Compound; Symmetry; System; Theory; eQV_zz/h at the ¹⁷O nucleus [MHz]; Local spin population from Voronoi analysis [electrons]
alpha-Al2O3; R-3c; Ca on Al's site next to interstitial Cu, charge +1, spin 1/2, about C1 symmetry, nucleus: O with 4 Al at 1.93 to 2.10 Å and 1 Cu at 2.02 Å, 2.02 Å from the atom with the most spin; r2SCAN on HSE06 geometries; 1.88; 0.035